hcp Hf (P63/mmc), r2SCAN structure; r²SCAN + SOC + Boltzmann transport with a constant mean free path (remark: the same calculation in r2SCAN missed its lab check); ordinary R$_{H}$ at 295 K (H ∥ a, low-field limit, negative if electron-like) -2.19 ×10⁻¹⁰ m³/C; low-field ordinary Hall coefficient R$_{H}$ at 295 K for B ∥ c 0.305 ×10⁻¹⁰ m³/C; orientation-averaged normal Hall coefficient at 295 K (low field, negative for n-type conduction) -1.36 ×10⁻¹⁰ m³/C
NbBe12 (I4/mmm), r2SCAN structure; r²SCAN + Boltzmann transport with a constant mean free path (remark: this method missed its lab check); ordinary R$_{H}$ at 295 K (H ∥ a, low-field limit, negative if electron-like) 3.02 ×10⁻¹⁰ m³/C; low-field ordinary Hall coefficient R$_{H}$ at 295 K for B ∥ c 6.81 ×10⁻¹⁰ m³/C; orientation-averaged normal Hall coefficient at 295 K (low field, negative for n-type conduction) 4.29 ×10⁻¹⁰ m³/C
YGaI (P-3m1, #164), r2SCAN structure; r²SCAN + Boltzmann transport with a constant mean free path (remark: this method missed its lab check; without dispersion, so weakly bound layers or chains may lie too far apart; the bands' parts of the mean Hall coefficient nearly cancel, so unequal scattering could change even its sign; so anisotropic that a polycrystal's value can lie far from the mean); ordinary R$_{H}$ at 295 K (H ∥ a, low-field limit, negative if electron-like) 60.1 ×10⁻¹⁰ m³/C; low-field ordinary Hall coefficient R$_{H}$ at 295 K for B ∥ c -78.7 ×10⁻¹⁰ m³/C; orientation-averaged normal Hall coefficient at 295 K (low field, negative for n-type conduction) 13.8 ×10⁻¹⁰ m³/C
ZrTi2O (Cmmm), r2SCAN structure, axes c < a < b; r²SCAN + Boltzmann transport with a constant relaxation time (remark: this method missed its lab check on Hall coefficients for a constant mean free path; the mean Hall coefficient's sign depends on the scattering that is assumed); ordinary R$_{H}$ at 295 K (H ∥ a, low-field limit, negative if electron-like) -1.31 ×10⁻¹⁰ m³/C; low-field Hall coefficient R$_{0}$ for H ∥ b at T = 295 K 4.74 ×10⁻¹⁰ m³/C; low-field ordinary Hall coefficient R$_{H}$ at 295 K for B ∥ c -1.79 ×10⁻¹⁰ m³/C; orientation-averaged normal Hall coefficient at 295 K (low field, negative for n-type conduction) 0.544 ×10⁻¹⁰ m³/C